First-principles data

formula, symmetry, system, theory, remark, frequency at which the cumulative κL reaches 50% of its total [THz], MFP below which phonons contribute 50% of the lattice thermal conductivity [nm]
gallium nitride, -, "W_Ga center, charge state +1, 2 unpaired electrons, free-carrier scattering neglected, defect concentration 1 × 10²⁰ cm⁻³, T = 300 K, RTA", PBEsol (partly with r²SCAN force constants) + T-matrix and Boltzmann transport, "the same calculation in r2SCAN missed its lab check on dopants that give free carriers; the defect's scattering is probably a little low; leaves out scattering by the defect's spin or reorientation; from a small supercell, whose images affect the defect strongly", 2.3, 150
zinc oxide, -, "Ba_Zn center, charge state 0, defect concentration 1×10²⁰ cm⁻³, T = 300 K, within the RTA", HSE06 (partly with r²SCAN force constants) + T-matrix and Boltzmann transport, the same calculation in r2SCAN missed its lab check; may not be converged in the phonon mesh, 2.6, 44
AlSb, F-43m, "interstitial Fe, neutral, 2 unpaired electrons, 1e20 defects/cm³, 300 K, relaxation-time approximation", r²SCAN + T-matrix and Boltzmann transport, this method missed its lab check; leaves out scattering by the defect's spin or reorientation, 1.4, 250
C, Fd-3m, "Ba on C's site, charge +2, 2 unpaired electrons, no free-carrier scattering, 1e20 defects/cm³, 300 K, relaxation-time approximation", HSE06 (partly with r²SCAN force constants) + T-matrix and Boltzmann transport, "the same calculation in r2SCAN missed its lab check on dopants that give free carriers; leaves out scattering by the defect's spin or reorientation; from a small supercell, whose images affect the defect strongly", 12, 150
rhombohedral indium gallium zinc oxide, "R3m, #160", "Ce_Ga center, modeled as ordered, q = +1 defects at 1E20/cm³, 300 K, single-mode relaxation-time approximation, no phonon scattering by electrons or holes", r²SCAN + T-matrix and Boltzmann transport, "this method missed its lab check on dopants that give free carriers; the defect's scattering is probably a little low; the real, disordered material conducts heat much less well", 1.3, 230
beta-silicon nitride, -, "substitutional vanadium impurity at the silicon site, defect charge +1, conc. 1E20 cm-3, temp. 300 K, relaxation-time approx., w/o free-carrier scattering", r²SCAN + T-matrix and Boltzmann transport, this method missed its lab check on dopants that give free carriers; the defect's scattering is probably a little low; this method makes the pure crystal's conductivity far too high, 3.6, 370
β-gallium oxide, "C2/m, #12", "Cᵢ center, defect charge +4, conc. 1E20 cm-3, temp. 300 K, relaxation-time approx., w/o free-carrier scattering", HSE06 (partly with r²SCAN force constants) + T-matrix and Boltzmann transport, "the same calculation in r2SCAN missed its lab check on dopants that give free carriers; the defect's scattering is probably a little low; rough, as a distortion around the defect is nearly unstable", 2.2, 26